Calculated properties

* Mg2CdZnO4 in C2/m, N substituting for O (next to 1 Cd, 3 Mg and 2 Zn), 25% N: DFT-r2SCAN (remark: doubtful) theoretical width of the largest electronic gap close to EF 1.011 eV
* CrOCl, two-dimensional crystal: DFT-r2SCAN theoretical width of the largest electronic gap close to EF 1.186 eV, theoretical gap between the highest occupied and lowest unoccupied levels 1.186 eV